Computed values

According to r2SCAN+rVV10, Ba4AuSb2 in R-3m has an EFG tensor eigenvalue Vzz for Sb of 0.13 ×10²¹ V/m², an electric field gradient asymmetry η at the antimony nucleus of 0.00, a magnitude of CQ(Sb) of 1.73 MHz and a maximum antimony nuclear quadrupole resonance (NQR) frequency of 0.519 MHz.